DFT (r2SCAN) predicts that NbScSr2O6 in P2_1/c, No. 14 has a bulk modulus B_0 of 162 GPa.
RPBE predicts that the (001) Ir4LuB4 surface in P4_2/nmc, No. 137 has a DFT-RPBE adsorption energy E_ads of C of 2.61 eV.
DFT (r2SCAN) gives RhSrGe3 in I4mm, No. 107 a cell volume per atom of 20.1 A^3/atom.
DFT (r2SCAN) predicts that Ga2Ir3Mn in Immm, No. 71 has a crystal density of 15.39 g/cm^3, an E_hull (compound itself excluded from the hull) of -3 meV/atom, a cohesive energy of the solid of 5.55 eV/atom and a density of states at the Fermi level of 0.23 per eV per atom.
r2SCAN+rVV10 gives As2Te in P-3m1 a net magnetic moment μ of 0.00 μB per atom.
DFT (r2SCAN) predicts that Tb2MgS4 in Fd-3m has a cell volume per atom of 24.9 A^3/atom.
r2SCAN+D4 gives NbTeCl in C2/m, No. 12 a modulus of rigidity of 20 GPa and a modulus of elasticity of 49 GPa.
DFT (r2SCAN) predicts that NiInRh2O6 in R3 has a bulk modulus B_0 of 198 GPa.
DFT (PBEsol) gives KNaLa4Ge2Te3 in P3m1 an E_f of -1.09 eV/atom.
DFT (r2SCAN) gives Ni3Ga3Ge2 in R3m an E_f of -0.30 eV/atom.
DFT (r2SCAN) gives the (321) RuMo3 surface in Pm-3n, No. 223 a surface formation energy of 3.02 J/m^2.
r2SCAN+U+rVV10 predicts that TaCo2SbO6 in P-3, No. 147 has an E_f of -1.97 eV/atom.
HSE06+D3 gives Li2CdSiSe4 in I-42m a cell volume per atom of 22.5 A^3/atom.
DFT (r2SCAN) predicts that CoAl32N31 in P-43m has a bulk modulus B_0 of 202 GPa.
DFT (r2SCAN) predicts that the (0001) Ba2SbBr surface in R-3m, No. 166 has an ionization potential (IP) of 3.82 eV.
r2SCAN+rVV10 predicts that Y2O2(O2) in C2/m has a bulk modulus B_0 of 148 GPa.
r2SCAN+rVV10 gives the (001) PdNbTa6Se surface in P4/nmm, No. 129 a WF of 3.85 eV.
DFT (r2SCAN) predicts that Sn2HgCaP2 in P-3m1, No. 164 has a bulk modulus B_0 of 24 GPa.
r2SCAN+rVV10 gives AlIn3Cs4Si2P8 in P222, No. 16 a crystal density of 3.86 g/cm^3, an E_hull (compound itself excluded from the hull) of 47 meV/atom and a cohesive energy of the solid of 3.44 eV/atom.
DFT (r2SCAN) gives La3B3N in R3m an E_f of -0.72 eV/atom.
r2SCAN+rVV10, against HSE06's band edges gives interstitial H in Cu2GaAlTe4 in Pmn21 a donor transition level below the conduction band minimum of 0.92 eV, an acceptor level above the VBM of 0.33 eV, a deepest defect level measured from the nearest band edge of 0.33 eV and an E_f(H_i⁺, E_F = E_VBM) of 1.59 eV.
r2SCAN+rVV10 predicts that Zn2GeO4 in R-3 has an E_f of -1.76 eV/atom.
DFT (r2SCAN) predicts that CaSi4O9 in P2_1, No. 4 has a cell volume per atom of 13.2 A^3/atom.
DFT (r2SCAN) predicts that cubic SrMoO3 in Pm-3m has a bulk modulus B_0 of 191 GPa.
DFT (r2SCAN) predicts that Mg21O20 in Pmmm, No. 47 has a net magnetic moment μ of 0.00 μB per atom.
RPBE gives the (111) half-Heusler IrHfAs surface a DFT-RPBE adsorption energy E_ads of N of -0.62 eV.
HSE06+D3 gives Pb2TeI2 in R-3m, No. 166 an E_f of -0.57 eV/atom.
DFT (r2SCAN) gives Al3Ga6InMg5Te20 in C2, No. 5 a crystal density of 4.72 g/cm^3, an E_hull (compound itself excluded from the hull) of 1 meV/atom and a cohesive energy of the solid of 3.04 eV/atom.
r2SCAN+rVV10 predicts that GaCuSiTe4 in I-4, No. 82 has a bulk modulus B_0 of 43 GPa.
r2SCAN+U predicts that Mn8Ca7Si17O48 in P1, No. 1 has a modulus of rigidity of 55 GPa and a modulus of elasticity of 141 GPa.
r2SCAN+U gives CoBa2SbO6 in C2/m, No. 12 a crystal density of 6.62 g/cm^3 and an E_hull (compound itself excluded from the hull) of -9 meV/atom.
r2SCAN+rVV10 predicts that TlBaCaY(C2O4)4·8H2O in C2, No. 5 has a net magnetic moment μ of 0.00 μB per atom.